DFT results

GGA-PBEsol run on Q³ α-cristobalite SiO2(101) surface (4.9 SiOH nm⁻²), band of the antisymmetric C-H stretch of CH3 bonded to O (2 modes per cell) at the reacting site after the step O-H* + Hf(MeCp)2Me(OMe) → O-Hf(MeCp)Me(OMe)* + MeCpH, cell area 1.6 nm² (remark: not checked against measurements; the product may have lower forms) finished: infrared intensity (per cell, field normal to the surface) = 34 km/mol